First-principles data

crystal  symmetry  system  theory  remark  electron effective mass [electron masses]  experimental value
Rh2O3(II)-type In$_2$O$_3$  -  +1.5% biaxial strain in the (001) plane, other dimensions held  r2SCAN  -  0.16  unstrained In2O3 (Ia-3): electron mass 0.3 m_e (crystalline)
Mg$_5$S$_3$Se$_2$  R3m  -  PBE  -  0.23  -
strontium indium titanium oxide (SrIn$_2$TiO$_6$)  R32  -  LAK  -  1.28  -
AlBN$_2$  Pmmn  -  LDA  -  0.57  -
aluminum niobium oxide (AlNbO$_4$)  Imm2  -  GLLB-SC  doubtful  1.79  -
GeSi7C8  P3m1  -  r2SCAN  -  0.34  -
Al$_8$As$_7$Sb  Pm  -1.2% uniaxial strain along [010]  LDA  doubtful  0.14  -
Zn3S2Se  P3m1  -  PBE+D3(BJ)  -  0.14  -
Cd3S2Se  P3m1  -3% biaxial strain in the (10-10) plane, other dimensions held  PBEsol  -  0.10  -
WSSe  P3m1  -  PBE+D3(BJ)  -  0.53  -
SnBrI  -  sheet  r2SCAN  -  0.31  -
cesium selenide (Cs$_2$Se)  P6$_3$/mmc  at 2 GPa  PBE  -  0.31  -
SnO2  I4/m  -0.8% uniaxial strain along [001]  vdW-DF-cx  -  0.29  unstrained SnO2 (P42/mnm): electron mass 0.3 m_e (density-of-states)
wurtzite MgTe  -  -0.5% biaxial strain in the (0001) plane  r2SCAN  -  0.20  -
As$_4$SSe$_3$I$_4$  Pm  -  LDA  -  0.22  -
gallium aluminum nitride (Ga$_2$AlN$_3$)  Cm  -0.75% biaxial strain in the (001) plane  PBEsol  -  0.22  -
indium gallium zinc oxide (InGaZnO$_4$)  R3m  -3% uniaxial strain along [0001]  PBEsol  -  0.19  unstrained InGaZnO4 (amorphous): electron mass 0.34 m_e
indium scandium aluminum nitride (InScAl$_2$N$_4$)  Cm  -  PBEsol  -  0.26  -
WSeTe  P6$_3$mc  -  rev-vdW-DF2  -  0.46  -
MgB2H8  P42nm  -  r2SCAN+D4  -  0.60  -
InGa2AlO6  R3  -  PBE  -  0.23  -
cesium sulfide (Cs$_2$S$_3$)  Cmc2$_1$  -  LDA  -  0.60  -
strontium zinc fluoride (SrZnF$_4$)  Cmc2$_1$  on the lattice of BaZnF4  AM05  -  0.52  -
SnSi$_7$C$_8$  Cm  +1.5% shear strain between [001] and [010]  GFN1-xTB (tight binding)  -  0.59  -
intermetallic CaMg$_2$Bi$_2$  P$\bar{3}$m1  +1.5% uniaxial strain along [0001]  LDA (VWN)  -  0.03  -
HgSiO3  C2/m  -  PBEsol  -  0.22  -
HfSn2SiO8  Pmmm  +1% biaxial strain in the (001) plane  rSCAN  -  0.30  -
W2Mo2SSe7  Cm  +0.75% biaxial strain in the (100) plane  PBE+D3(BJ)  doubtful  0.52  -
lithium tantalum niobium sulfide (Li$_2$TaNbS$_6$)  R3  -1% biaxial strain in the (0001) plane  PBE  -  0.57  -
Mg2Zn3S4Se  R3m  +4.5% uniaxial strain along [11-20]  PBEsol  -  0.17  -
Sb$_4$S$_3$Se$_3$  Pm  -0.5% uniaxial strain along [010]  r2SCAN+D3(BJ)  -  0.39  -
palladium platinum bromide (PdPtBr$_4$)  Pc  -  PBEsol  doubtful  0.72  -